DFT results

LaAgSeS (R-3m, No. 166), electron carriers
functional: r2SCAN with spin–orbit coupling
thermoelectric power (TEP) at 300 K with doping of 1e+18 per cubic centimetre: -419 uV/K
thermoelectric power (TEP) at 300 K with doping of 1e+19 per cubic centimetre: -229 uV/K
thermoelectric power (TEP) at 300 K with doping of 1e+20 per cubic centimetre: -88 uV/K
thermoelectric power (TEP) at 300 K with doping of 1e+21 per cubic centimetre: -42 uV/K

Er3AlC (Pm-3m, No. 221), hole-type charge carriers
functional: hybrid DFT (HSE06)
thermoelectric power (TEP) at 300 K with doping of 1e+18 per cubic centimetre: -29 uV/K
thermoelectric power (TEP) at 300 K with doping of 1e+19 per cubic centimetre: -28 uV/K
thermoelectric power (TEP) at 300 K with doping of 1e+20 per cubic centimetre: -12 uV/K
thermoelectric power (TEP) at 300 K with doping of 1e+21 per cubic centimetre: 35 uV/K

AgZnAlF6 (P-31c, No. 163), electron carriers
functional: r2SCAN with spin–orbit coupling
thermoelectric power (TEP) at 300 K with doping of 1e+18 per cubic centimetre: -412 uV/K
thermoelectric power (TEP) at 300 K with doping of 1e+19 per cubic centimetre: -220 uV/K
thermoelectric power (TEP) at 300 K with doping of 1e+20 per cubic centimetre: -71 uV/K

pyrochlore Tb2Ti2O7, electron carriers
functional: r2SCAN with spin–orbit coupling
thermoelectric power (TEP) at 300 K with doping of 1e+18 per cubic centimetre: -561 uV/K
thermoelectric power (TEP) at 300 K with doping of 1e+19 per cubic centimetre: -365 uV/K
thermoelectric power (TEP) at 300 K with doping of 1e+20 per cubic centimetre: -187 uV/K
thermoelectric power (TEP) at 300 K with doping of 1e+21 per cubic centimetre: -100 uV/K

MoN2 (P63/mmc, No. 194), electron carriers
functional: HSE06 with spin–orbit coupling
thermoelectric power (TEP) at 300 K with doping of 1e+18 per cubic centimetre: -655 uV/K
thermoelectric power (TEP) at 300 K with doping of 1e+19 per cubic centimetre: -456 uV/K
thermoelectric power (TEP) at 300 K with doping of 1e+20 per cubic centimetre: -259 uV/K
thermoelectric power (TEP) at 300 K with doping of 1e+21 per cubic centimetre: -81 uV/K

ordered BaTe0.5Se2.5 (Cm, No. 8), hole-type charge carriers
functional: HSE06 with spin–orbit coupling
thermoelectric power (TEP) at 300 K with doping of 1e+18 per cubic centimetre: 482 uV/K
thermoelectric power (TEP) at 300 K with doping of 1e+19 per cubic centimetre: 291 uV/K
thermoelectric power (TEP) at 300 K with doping of 1e+20 per cubic centimetre: 134 uV/K
thermoelectric power (TEP) at 300 K with doping of 1e+21 per cubic centimetre: 41 uV/K

YScO3 (Ibca, No. 73), electron carriers
functional: HSE06 with spin–orbit coupling
thermoelectric power (TEP) at 300 K with doping of 1e+18 per cubic centimetre: -450 uV/K
thermoelectric power (TEP) at 300 K with doping of 1e+19 per cubic centimetre: -256 uV/K
thermoelectric power (TEP) at 300 K with doping of 1e+20 per cubic centimetre: -95 uV/K
thermoelectric power (TEP) at 300 K with doping of 1e+21 per cubic centimetre: -25 uV/K

full-Heusler Ba2AuSb, hole-type charge carriers
functional: HSE06 with spin–orbit coupling
thermoelectric power (TEP) at 300 K with doping of 1e+18 per cubic centimetre: 520 uV/K
thermoelectric power (TEP) at 300 K with doping of 1e+19 per cubic centimetre: 323 uV/K
thermoelectric power (TEP) at 300 K with doping of 1e+20 per cubic centimetre: 142 uV/K
thermoelectric power (TEP) at 300 K with doping of 1e+21 per cubic centimetre: 59 uV/K